Computed values

| compound | theory | lattice constant a [angstrom] | calculated density [g/cm3] | average nearest-neighbour interatomic distance [angstrom] | shortest center-to-vertex distance in the O coordination polyhedron [angstrom] | largest O–ligand distance in the first coordination shell [angstrom] | expt. |
|---|---|---|---|---|---|---|---|
| cubic double perovskite NbYBa2O6 | PBEsol | 8.406 | 6.178 | 2.208 | 1.987 | 2.216 | a = 8.436 Å, density = 6.11 g/cm³ |